Relaxed structures from a DFT study of these cases:
- cleavage on the (100) plane of CaO (Fm-3m)
- the (100) surface of CaO (Fm-3m); cut between atomic planes 2.40 Å apart, with Ca and O outermost on both sides

They can include metastable forms, forms that only their symmetry keeps from distorting, and reference structures, such as a clean host or a free molecule. Many lattices were held, and may come from another functional. Learned potentials proposed many of the starting structures, and made any amorphous part.

The crystal (CaO), relaxed in r2SCAN with the lattice free:
{"group": "Fm-3m", "cell": {"a": 4.792}, "sites": [["Ca", "4a", 0, 0, 0], ["O", "4b", 0, 0, 0.5]]}

A slab (7 Ca and 7 O atoms), relaxed in r2SCAN with the first 2 atoms held:
14
Lattice="3.3882 0 0 0 3.3882 0 0 0 26.9" pbc="T T F"
Ca 0 0 13.438
O 1.694 1.694 13.438
Ca 1.694 1.687 6.281
O 0 3.38 6.304
O 1.694 1.688 8.635
Ca 0 3.382 8.645
Ca 1.694 1.691 11.042
O 0 3.385 11.045
O 0 0.003 15.831
Ca 1.694 1.698 15.833
Ca 0 0.006 18.231
O 1.694 1.7 18.24
O 0 0.008 20.572
Ca 1.694 1.701 20.594

The crystal (CaO), relaxed in PBEsol with the lattice free:
{"group": "Fm-3m", "cell": {"a": 4.764}, "sites": [["Ca", "4a", 0, 0, 0], ["O", "4b", 0, 0, 0.5]]}
